compound; space group; case; theory; result
Sn2ZrS4Te2; P-3m1, no. 164; at 8 GPa; rev-vdW-DF2; volume per atom 21.9 Å3/atom
Ba2ScBiHf2O9; Cmmm, no. 65; -; GGA-PBEsol; electron effective mass 0.65 m0
MgLaAgGa2; I-4m2, no. 119; in the unit cell of MgLaAgSi2; GGA-PBEsol; DOS within ~0.2 eV of E_F 0.466 states/eV per atom
La2TaNbO8; Pnc2, no. 30; at 12 GPa; TPSS; harmonic mean of the directional hole effective masses 2.694 m0
Gd2CrO6; I-42m, no. 121; -; HSE; maximum atom-resolved spin moment 6.845 μB
BeCd3S2Se2; R3m, no. 160; -; HLE16; calculated minimum vertical band gap 2.192 eV
TiMo2S8; C2/m, no. 12; -; r2SCAN+rVV10; ΔE_f -0.61 eV/atom
Ga3AlN2Sb2; Pm, no. 6; -; r2SCAN+D3(BJ); DOS within ~0.2 eV of E_F 0.152 states/eV per atom